DFT results

We ran DFT-r2SCAN on Ba2AgAu6Si [R-3m, No. 166] and found that its Im ε_inter at ħω = 0.5 eV is 43, its Im ε_inter at ħω = 0.75 eV is 33, its Im ε_inter at ħω = 1 eV is 30, its Im ε_inter at ħω = 1.25 eV is 24, its Im ε_inter at ħω = 1.5 eV is 17 and its Im ε_inter at ħω = 2 eV is 12.
When Co4Ir [I4/m, No. 87] is calculated with DFT-r2SCAN, the Im ε_inter at ħω = 3 eV is 19 and the Im ε_inter at ħω = 5 eV is 6.0.